First-principles data

At the DFT (r2SCAN) level, Al4Ga6BeMg4Te20 (#5) shows a modulus of rigidity of 18 GPa and a Young's modulus E of 46 GPa.
At the DFT (r2SCAN) level, Sr3Ge4 (#63) shows a modulus of rigidity of 24 GPa and a Young's modulus E of 59 GPa.
At the DFT-PBEsol level, Pt2Ni (#164) shows a modulus of rigidity of 96 GPa and a Young's modulus E of 258 GPa.
According to DFT (r2SCAN), Ta49Si23 (#89) has a modulus of rigidity of 116 GPa and a Young's modulus E of 298 GPa.
According to DFT (r2SCAN), BiPbKTeO6 (#148) has a modulus of rigidity of 18 GPa and a Young's modulus E of 48 GPa.
According to DFT (r2SCAN), Cd2TeO5 (#15) has a modulus of rigidity of 37 GPa and a Young's modulus E of 101 GPa.
At the r²SCAN+rVV10 level, SeO2 (#40) shows a modulus of rigidity of 17 GPa and a Young's modulus E of 43 GPa.
At the r²SCAN+U level, Al2VO4 (Imma) shows a modulus of rigidity of 111 GPa and a Young's modulus E of 285 GPa.
At the r²SCAN+U level, V3Ni2CuSr2O12 (#15) shows a modulus of rigidity of 50 GPa and a Young's modulus E of 130 GPa.
At the r²SCAN+U level, NiCaO3 (#182) shows a modulus of rigidity of 58 GPa and a Young's modulus E of 151 GPa.
According to DFT (r2SCAN), In3Cd3As2PSe3 (#8) has a modulus of rigidity of 23 GPa and a Young's modulus E of 60 GPa.
According to r²SCAN+rVV10, Ac7BaSb5Te2Se (#123) has a modulus of rigidity of 30 GPa and a Young's modulus E of 75 GPa.
At the DFT (r2SCAN) level, CaNaSbO4 (#60) shows a modulus of rigidity of 37 GPa and a Young's modulus E of 99 GPa.
At the r²SCAN+rVV10 level, Mg3SbN (#221) shows a modulus of rigidity of 70 GPa and a Young's modulus E of 166 GPa.
At the r²SCAN+rVV10 level, In2TlF7 (#71) shows a modulus of rigidity of 32 GPa and a Young's modulus E of 83 GPa.
According to DFT (LDA), Mo8Si15As (P4mm) has a modulus of rigidity of 182 GPa and a Young's modulus E of 429 GPa.
According to DFT (r2SCAN), Ni8Zn3GeSi12 (P1) has a modulus of rigidity of 57 GPa and a Young's modulus E of 153 GPa.
According to r²SCAN+rVV10, Be2MgN2 (#164) has a modulus of rigidity of 184 GPa and a Young's modulus E of 423 GPa.
At the r²SCAN+U level, Mo8AuCo7Sr16O48 (#2) shows a modulus of rigidity of 58 GPa and a Young's modulus E of 153 GPa.
According to DFT (r2SCAN), MnN (#5) has a modulus of rigidity of 122 GPa and a Young's modulus E of 299 GPa.
According to DFT (r2SCAN), AlRu6Ti3Si2 (#12) has a modulus of rigidity of 128 GPa and a Young's modulus E of 328 GPa.
At the DFT (r2SCAN) level, Zr5Ge3 (#140) shows a modulus of rigidity of 77 GPa and a Young's modulus E of 191 GPa.
At the DFT (r2SCAN) level, HfGa3Se3S2 (#156) shows a modulus of rigidity of 16 GPa and a Young's modulus E of 40 GPa.
At the DFT (r2SCAN) level, Sc5SbSe5 (#12) shows a modulus of rigidity of 46 GPa and a Young's modulus E of 113 GPa.
At the DFT (r2SCAN) level, AgZr2H3 (#164) shows a modulus of rigidity of 22 GPa and a Young's modulus E of 62 GPa.
According to r²SCAN+rVV10, K5C2N4Br (#139) has a modulus of rigidity of 19 GPa and a Young's modulus E of 48 GPa.
At the DFT (r2SCAN) level, GaAg2Te3 (#44) shows a modulus of rigidity of 9 GPa and a Young's modulus E of 26 GPa.
At the r²SCAN+rVV10 level, Ca2BiAlO6 (P21/c) shows a modulus of rigidity of 89 GPa and a Young's modulus E of 225 GPa.
According to DFT (r2SCAN), V2MgO4 (#141) has a modulus of rigidity of 67 GPa and a Young's modulus E of 178 GPa.
According to r²SCAN+rVV10, Bi2AuSr2Ba2 (#166) has a modulus of rigidity of 13 GPa and a Young's modulus E of 33 GPa.
According to DFT (r2SCAN), GaCoPt2 (#139) has a modulus of rigidity of 81 GPa and a Young's modulus E of 216 GPa.
According to r²SCAN+rVV10, SnAl4Hg2SiAs8 (#5) has a modulus of rigidity of 37 GPa and a Young's modulus E of 94 GPa.